Simulation summary

When P at the Rh/β-Si3N4 coincidence phase boundary, (111) plane of Rh against (0001) plane of β-Si3N4 (preferred site, area per solute 1.56 nm², surface cell ratio 25:3, relative rotation 30°, residual Si3N4 strain 2% / 2%) is calculated with DFT (r2SCAN) (remark: an idealized interface, with no sites tried inside the Si3N4), the smallest P-Rh spacing around the P solute is 2.35 angstrom, the P solute charge from Bader analysis is 0.10 e and the atomic volume of the P solute (Voronoi) is 13.6 Å³.

When a surface Si atom (bonded to 3 Si and 4 Ti, and to C of the adsorbate; 0.1 Å above the adsorbate-free surface's top heavy atom) beside intact adsorbed acetone on bare C54-TiSi2(001) (coverage 0.64 per nm²) is calculated with r²SCAN+rVV10 (remark: the thin slab distorts; the surface is metastable, as it has a lower form), the lower end of the Si–Si bond-length range is 2.53 angstrom, the upper end of the Si–Si bond-length range is 2.59 angstrom, the min. Si-Ti bond distance is 2.64 angstrom, the Si-Ti bond length (max) is 2.95 angstrom and the r(Si_surf–C_ads) is 2.00 angstrom.

We ran hybrid DFT (HSE06) on an interstitial ruthenium atom in silicon (charge -1, spin 1/2, about D2d symmetry, nucleus: Si with 4 Si at 2.31 to 2.35 Å, 4.75 Å from the atom with the most spin, mean of 4 alike) (remark: the isotropic part lacks core polarization) and found that its Si-29 contact hyperfine constant is 4.52 MHz and its ²⁹Si anisotropic HFCC A_aniso (A∥ = A_iso + 2A_aniso) is -0.08 MHz.

When an I atom (bonded to Si, and to Mo of the surface) of intact adsorbed SiH2I2 on Mo(110), with half a layer of O in threefold hollows (2×1) (coverage 0.89 per nm²) is calculated with RPBE ΔSCF on r²SCAN+rVV10 geometries (remark: its lab check passed, but had no case like this; at best metastable, as a reacted form is lower), the I 3d5/2 XPS peak position on a Fermi-referenced binding-energy scale calibrated with one measured line is 620.54 eV.